Computed values

r2SCAN, against HSE06's band edges predicts that interstitial H in orthorhombic SrSnO3 [Pnma] has a formation energy of interstitial H⁺ at the valence-band top, from H2 gas of -1.60 eV. r2SCAN, against HSE06's band edges gives the point defect Hᵢ in Ge₃SiO₈ [#65] a formation energy of interstitial H⁺ at the valence-band top, from H2 gas of -1.34 eV.